- TaTi5O12 (C2/m), S substituting for O (site 2 of 5), 1 in 24: r²SCAN density of states within about 0.4 eV of the Fermi energy 0.485 states/eV per atom
- NbW$_2$Mo, slab cut parallel to the (010) plane, thickness t ≈ 9 Å (ordered-cell indices), Co substitution at the outermost Mo sites: GGA-PBEsol work function 4.5 eV
- ordered Cd$_{0.5}$Hg$_{0.5}$S$_{0.5}$Te$_{0.5}$ (#160), neutral Cd on the Hg site (next to 3 S and 1 Te), 32-atom cell, chemical potentials of the pure elements: LDA (remark: doubtful: it includes the strain energy of another functional's geometry) defect formation energy -0.7 eV
- ordered In$_{0.125}$Ga$_{0.875}$N (#6), C atom occupying a N lattice site (site 7 of 8), 1 out of 16: r²SCAN lattice parameter a 5.598 Å, b 3.226 Å, c lattice constant 10.59 Å, average distance from the dopant site to its 4 nearest neighbors 1.977 Å, relative variation of the volume per atom 0.701 %
- PdNiSn2 (P-3m1), (10-10) surface, 6.9 Å film: AM05 (remark: doubtful) density of states within about 0.2 eV of the Fermi energy 0.529 states/eV per atom
- Sc$_2$Pd$_2$Ge (#15): r²SCAN+D3(BJ)+SOC density of states within about 0.2 eV of the Fermi energy 0.450 states/eV per atom
- LiTlHgTe2 (C2/m), (001) surface, 9.1 Å film: HSE calculated band gap 1.9 eV
- AgCu$_2$, slab cut parallel to the (11$\bar{2}$0) plane, film thickness ~8 Å, {211}-oriented with respect to the parent cubic axes, Pt in place of the outermost Ag: HISS (remark: doubtful) work function 4.7 eV